First-principles data

Compound & Case & Theory & Remark & Result \\
\hline
Si$_2$N$_2$O in the amorphous state & reaction Si-O + NH3 → Si-NH2 + H-O of one molecule with one Si-O bond, at one 1.67 Å bond picked for a low product, with the attacked Si bonded to 2 O and 2 N, and the leaving O to 2 Si at an angle of 89° to the bond, in the product & r2SCAN+rVV10 & a learned potential made the glass; other bonds change too & Bader charge on the attacked Si atom 3.15 e; AIM charge on the departing oxygen atom -1.47 e; q$_{Bader}$(N of the molecule) -1.71 e; Bader charge q(H) of the transferred atom 0.64 e \\
a free-standing (001) film of 6 cation layers cut from polar orthorhombic (Pca21) ZrO2 & polar axis c, with 1 HF taken up on each face per 27 Å² cell, faces named by its polarization as cut & HSE06 on r2SCAN+rVV10 geometries & not checked against measurements; the film left that phase as it relaxed, and what it became depends on the search; sensitive to the arrangement of H & vacuum level offset ΔE$_{vac}$ (positive polar face minus negative polar face) -0.22 eV \\
isolated neutral Na–Nb diatomic system & lowest potential curve found, separated-atom asymptote set to zero & scalar-relativistic ωB97M-V & not checked against measurements & potential energy of interaction with the atoms 0.5 Å apart 923.9 eV; potential energy of interaction with the atoms 0.6 Å apart 511.7 eV; potential energy of interaction with the atoms 0.7 Å apart 296.4 eV; potential energy of interaction with the atoms 0.8 Å apart 183.6 eV; potential energy of interaction with the atoms 0.9 Å apart 120.6 eV; potential energy of interaction with the atoms 1 Å apart 82.27 eV \\
chlorinated m-HfO$_2$(-111) with 9.2 Cl/nm² & reaction Hf(CH3)3* + Cl* + CH4(g) → Hf(CH3)4* + HCl(g) at a top Hf atom (originally bonded to 4 O and 3 Cl), simulation cell with a 1.31 nm² cross-section parallel to the surface & ωB97M-V//r2SCAN+rVV10 & not checked against measurements; includes the strain of a crowded layer; may include a rearrangement of the surface & reaction energy of the ligand's uptake 2.44 eV \\
Rh5/Ag(111) & before reaction with the surface & DFT (PBEsol) & the same calculation in r2SCAN+rVV10 missed its lab check & energy of the heaped or upright form less the flat-lying form 0.28 eV \\
CCHCCHCO* dissociation into CHCCHC* and CO* on Ru(0001) & - & harmonic transition-state theory on RPBE//rev-vdW-DF2 & - & 200 °C forward rate constant, log10(k/s⁻¹) 6.7; 300 °C forward rate constant, log10(k/s⁻¹) 8.0; 400 °C forward rate constant, log10(k/s⁻¹) 8.9; log10 of the reverse rate coefficient in s⁻¹ per surface site at 300 °C, for unit coverages of the reacting species -0.2 \\
bare α-quartz SiO2(0001), closed by siloxane bridges & recoil ejection of Si from the surface, momentum imparted along the outward normal to Si lying 0.63 Å below the uppermost atom and held to the surface by 4 Si-O bonds, 1.44 nm² surface cell at 0 K & RPBE on r2SCAN geometries & not checked against measurements & frozen-geometry removal energy E$_{rem}$ of neutral Si 19.32 eV \\
splitting of the Ge–Ge bond of the SiGe model cluster Ge(GeH$_3$)(SiH$_3$)(OH)-GeH$_3$ on reaction with the F⁻ anion under aqueous conditions & microsolvated by 3 additional H2O, c(etchant) = 1 mol/L, direct path without an adduct & r2SCAN-D4/SMD//B3LYP-D4 & this method missed its lab check; ωB97M-V's barriers for Ge and SiGe are far above those from measured etch rates & Gibbs free energy barrier at 25 °C (largest rise from the reactants or any preceding minimum) 120.0 kJ mol⁻¹; log10 of the reaction rate per bond in 1/s from the Eyring equation at 25 °C with 1 M etchant -8.2 \\
gas-phase DEA reaction AlH$_2$I + e⁻ → AlHI⁻ + H & - & B2GP-PLYP-D3(BJ)//ωB97X-D3(BJ) & not checked against measurements & thermochemical threshold at 0 K 1.64 eV \\
Sr-doped, O-deficient tetragonal HfO$_2$ (P42/nmc) with Sr on 3.12% of cation sites and compensating vacancies on 1.56% of O sites & -3% biaxial strain relative to the polar phase's (111) plane, lowest-energy orientation for this phase, one Hf$_{31}$SrO$_{63}$ SQS cell & DFT-LDA & not checked against measurements; the tetragonal cell is distorted, and is tetragonal only on average & direction-averaged optical permittivity 5.04 \\
Ga-Zn-O in the amorphous phase (Ga:Zn at. ratio 5:1) & O atom (bonded to 3 Ga; 3.64 Å from the defect) at interstitial H (charge -1; as H on metal; nearest metals Ga at 1.7 Å, Ga at 2.0 Å, Ga at 2.5 Å, Zn at 2.9 Å and Ga at 3.1 Å) & r2SCAN meta-GGA & such values missed their lab check; a learned potential made the glass; usually not the lowest form at this charge & electric quadrupole coupling constant C_Q of the O-17 nucleus 4.56 MHz; quadrupolar asymmetry 0.42 \\
Al-substituted rutile TiO$_2$ with interstitial hydrogen (8-f.u. supercell, 1 Al_Ti, 1 H_i) & lowest-energy configuration found, (101) film coherently strained to SnO$_2$, space group P1 & r2SCAN+rVV10 & not checked against measurements; for one orientation of the dopants & effective coordination number of Ti 5.2; greatest distance of any Ti atom from its ideal site 0.31 angstrom; greatest distance of any O atom from its ideal site 0.20 angstrom; average distance from H to its bonded neighbors 0.975 angstrom; shortest H bond length 0.975 angstrom; effective coordination number of H 1 \\
gas-phase dissociative ionization e⁻ + BH2(OMe) → BH2⁺ + OCH3 + 2 e⁻ & - & PBE0-D3(BJ)//ωB97X-D3(BJ) & not checked against measurements & thermochemical threshold at 0 K 14.22 eV \\
iPrOH adsorbed on bare rutile SnO2(110) & undissociated, 0.78 molecules/nm² & r2SCAN+rVV10 in VASP & depends on the slab's thickness & E$_{ad}$ (negative values indicate attraction to the surface) -2.12 eV \\
bare (100) facet of MgO & reaction Mg(tfac)* + Htfac(g) → Mg(tfac)2* + H* (on O) (tfac = trifluoroacetylacetonate) at a top Mg atom (originally bonded to 5 O), simulation cell with a 1.41 nm² cross-section parallel to the surface & ωB97M-V//r2SCAN+rVV10 & not checked against measurements; a state may be metastable; crowded by its periodic images & reaction energy of the ligand's uptake -1.39 eV \\
c-Si & S$_\text{Si}$–V$_\text{Si}$, spin magnetic moments of 0 and 1 μB in charge states 0 and -1, respectively & DD-r2SCAN & the spin is unsure & acceptor level (1-/0) above E$_v$ 0.99 eV; acceptor level (1-/0) below E$_c$ 0.16 eV \\